First-principles data

crystal	symmetry	case	theory	theoretical band gap [eV]	experiment
TaV3Cu2	P-1	-	r2SCAN	0.0	-
Zn4Te2SSe	Cm	-	GW (G0W0@HSE06)	2.3	-
wurtzite-stannite Cu2HgGeS4	Pmn21	+0.75% equibiaxial strain in (010)	GLLB-SC	1.0	unstrained Cu2HgGeS4 (high-temperature orthorhombic, Pmn21): band gap 1.6 eV
Cr7Si	I4/mmm	-	r2SCAN	0.0	-
C4H9NO4Se	Pc	P = 3 GPa	B3PW91	5.3	-
VMoP2	P3m1	-	HSE06	0.0	-
rock-salt NbC	Fm-3m	+1.6% equibiaxial strain in (110)	PBEsol+DMFT	0.0	unstrained NbC (NaCl type, Fm-3m): band gap 0 eV (a metal, no gap)
PtAg5	C2/m	-	r2SCAN	0.0	-
AgAlSnS4	C2	-	HSEsol	2.0	-
NaCaLaBr6	P3	-	HSE06	5.1	-
SbTeSe4	C2/c	-	OFR2	0.0	-
CoTi2S4	C2/m	at 6 GPa	MS-PBEl	0.0	-
W3S2Se4	P3m1	-	HLE16	0.5	-
CoZn3	I4/mmm	-	LDA	0.0	-
WMoAs2Br2	P3m1	-1% equibiaxial strain in (0001)	HSE06+D3(BJ)	1.1	-
SrIr2P2	I4/mmm	+3% axial strain in the [110] direction	SG4	0.0	-
Pb3SnTe4	C2/m	-	PBEsol	0.4	-
HgAsP	R3m	-	OFR2	0.6	-
SnTe2	R-3m	-	LDA	0.0	-
MoCoPt2	Pmm2	parallel spins	HSE06	0.0	-
InAlNSb	P3m1	-	vdW-DF3-opt1	0.0	-
CaZn3O4	P1	-	PBEsol	1.3	-
Co6PdPt3Ni4	P1	-	HSE06	0.0	-
Ca2Cd3Cu2	C2/m	+0.8% biaxial strain in the (001) plane	PBEsol	0.0	-